First-principles data

According to HSE06+D3(BJ), a Te$_{\mathrm{Se}}$ center in triclinic Zr$_3$S$_5$Se (P1) (sublattice concentration 1/4) (remark: doubtful: it includes the strain energy of another functional's geometry) has a substitution energy of 0.9 eV. According to HSE06, the (010) surface of ScAlO3 (P21/m) (6.5 Å film) has an avg. NN distance r$_{NN}$ of 1.807 Å, a slab thickness between the outermost nuclei of 5.016 Å and a shortest interatomic contact of 1.683 Å. According to HSE06, the (100) surface of CaZnGa3 (I4mm) (6.2 Å film) has a WF of 4.0 eV. According to optB88-vdW, a (10$\bar{1}$0)-oriented hexagonal Bi$_2$PdCa$_6$ surface (P$\bar{6}$2m) (7.2 Å thick film) has a WF of 3.1 eV. At the HSE06 level, a Cu$_{\mathrm{Ge}}$ center in A15 Mo$_3$Ge (Pm$\bar{3}$n) (sublattice concentration 1/8) (remark: doubtful) shows a substitution energy of 1.0 eV. At the vdW-DF level, a La$_{\mathrm{i}}^{0}$ center in tetragonal Rh$_4$La$_2$MgSi$_3$ (P$\bar{4}$m2) (simulation box of 30 atoms) shows a N(E) within ~0.4 eV of E$_F$ of 0.538 states/eV per atom. At the r2SCAN+D3(BJ) level, a freestanding sheet of ZrTeS$_4$ shows an electron affinity of 4.7 eV. According to DD-r2SCANH, a Se$_{\mathrm{S}}$ center in tetragonal ordered Cs$_{1.5}$Rb$_{0.5}$S (P$\bar{4}$m2) (sublattice concentration 1/16) has a calculated largest energy gap near the Fermi level of 3.952 eV and a calculated ε(lowest unoccupied) − ε(highest occupied) of 3.952 eV. According to r²SCAN, a Sr$_{\mathrm{Rb}}$ center (site 2 of 2) in rhombohedral ordered Cs$_{0.2}$Rb$_{0.8}$I (R$\bar{3}$m) (sublattice concentration 1/12) has a lattice parameter along the a axis of 5.273 Å, a c-axis length of 65.03 Å, a doped-site bond distance d$_{avg}$, averaged over the 6 nearest neighbours of 3.366 Å and a change in average atomic volume of -0.087 %. According to PBEsol, K2HfZrO6 (Cm) has a cell volume per atom of 14 Å^3/atom. At the HSE06 level, the (001) surface of Pb3SeTe2 (Immm) (6.7 Å film) shows a calculated band gap of 0.0 eV. According to r2SCAN+D4, a (100)-oriented tetragonal CuRbFCl$_2$ surface (I4/mcm) (10.9 Å thick film) has a WF of 6.3 eV. At the vdW-DF-cx level, NaCl-type lutetium monosulfide shows a bulk modulus B$_0$ of 111 GPa. According to SOGGA, the (010) surface of Cd2Hg2ZnS5 (Cm) (6.1 Å film) has an electron affinity of 4.2 eV. According to vdW-DF, orthorhombic Cd$_2$MgSSe$_2$ (Imm2) (remark: doubtful) has a harmonic mean of the directional hole effective masses of 0.367 m_0. At the PBEsol level, the (110) surface of AgZn4 (Immm) (9.2 Å film) (remark: doubtful: the cells may differ in a second way, such as a distortion that only some of them made, so their differences needn't come from the stated change) shows a surface energy of 0.6 J/m². According to HSE12s, a (001)-oriented monoclinic Pd$_2$Pt$_3$Fe$_4$ surface (C2/m) (7.7 Å thick film) has a N(E) within ~0.2 eV of E$_F$ of 0.325 states/eV per atom, a spin polarization around the Fermi energy of -22.20 % and a highest spin magnetic moment among all atomic sites of 3.688 μB. According to BLYP, a (11$\bar{2}$0)-oriented rhombohedral ScYLa$_2$ surface (R3m) (3.5 Å thick film) has a WF of 1.6 eV. At the WC level, a (010)-oriented monoclinic Ni$_6$CoFe$_3$ surface (P2$_1$/m) (4.0 Å thick film) shows a N(E) within ~0.2 eV of E$_F$ of 1.063 states/eV per atom, a spin polarization around the Fermi energy of -68.70 % and a highest spin magnetic moment among all atomic sites of 2.994 μB. At the PBEsol+DMFT level, ZrW2CrMo2N6 (P312) shows a largest long-lived d-shell local moment in the paramagnetic state of 0.567 μB, an instantaneous d-shell moment (maximum over sites) of 1.917 μB and a mass enhancement factor of 1.245. According to PBEsol, a Va$_{\mathrm{Sr}}^{0}$ center in a sheet of SrO$_4$Cl$_2$ (simulation box of 28 atoms) has a total spin magnetic moment of the cell of 2 μB and a highest spin magnetic moment among all atomic sites of 0.069 μB. At the r²SCAN level, a Nb$_{\mathrm{Ta}}$ center in orthorhombic TaLu$_2$LaO$_7$ (Cmcm) (sublattice concentration 1/4) shows a substitution energy of 0.8 eV. At the r²SCAN level, a Co$_{\mathrm{Ir}}$ center (site 2 of 3) in trigonal NiIr$_2$Sc$_3$ (P$\bar{3}$m1) (sublattice concentration 1/12) shows a substitution energy of 1.7 eV. According to LDA, a freestanding sheet of scandium oxyiodide has an electron affinity of 4.2 eV.